DFT results

Formula  Space group  System  Functional  Result
InVP2Cl2  Pm  +1% biaxial strain in the (100) plane, other dimensions held  rev-vdW-DF2  mean NN distance 2.448 Å; shortest Cl–X distance (X in the first shell) 2.349 Å; longest Cl bond length in the first coordination shell 2.528 Å
Rb2GeS3  No. 12  -  DFT-PBEsol  cell length a 13.44 Å; lattice constant b 6.831 Å; unit cell dimension c 9.621 Å; ρ 3.131 g/cm3; mean NN distance 2.568 Å; ∠(a, c) of the conventional cell 125.3 degrees
ordered Sn0.3Ge0.4Si0.3  No. 8  under biaxial strain of -3% in the (001) plane  optB88-vdW  average DOS within approximately ±0.2 eV of the Fermi level 0.118 states/eV per atom
CdSnO3 (cadmium metastannate)  No. 155  under biaxial strain of -1.5% in the (0001) plane  MACE-MPA-0 (machine-learned potential)  total energy per atom referenced to zero strain 5.127 meV atom⁻¹; mean in-plane normal stress in the tension-positive convention -4.120 GPa